Hf4Ru3Zn [P4/mmm], at 8 GPa | r2SCAN+SOC | density of states within about 0.2 eV of the Fermi level 0.202 states/eV per atom
orthorhombic IrSi, +3% uniaxial strain along [010] | DFT-r2SCAN | density of states within about 0.2 eV of the Fermi level 0.471 states/eV per atom | energy relative to the unstrained cell 3.895 meV/atom | uniaxial stress, positive in tension 2.495 GPa
Ru-Ni-Al compound RuNi2Al3 [P-3m1, no. 164] | r2SCAN+rVV10 | density of states within about 0.2 eV of the Fermi level 0.487 states/eV per atom
SrCrO2 (strontium chromium oxide) [P4/mmm, no. 123], on the lattice of SrCuO2 | v2-sregTM | density of states within about 0.2 eV of the Fermi level 0.651 states/eV per atom | mean Fermi velocity 2.372 10⁵ m/s | spin polarisation near the Fermi level 75.28 % | largest spin moment on one atom 2.698 μB